First-principles data

Sn4Ag (Ccce, No. 68)
functional: DFT-PBEsol
atomic volume: 25.0 Å³/atom

LaRhSi2 (Cmcm)
functional: PET-OMat-S (machine-learned potential)
bulk elastic modulus: 107 GPa

TaSn3S4Se4 (P2/m), Br substituting for Se (next to 3 Sn), 1 in 8
functional: rVV10
ΔE_sub: -0.74 eV

Zn3Rh4Sb (100) (I4/mmm, No. 139), thickness t = 8.6 Å
functional: DFT (LDA)
remark: doubtful: it includes the strain energy of another functional's geometry
E_surf: 2.02 J/m2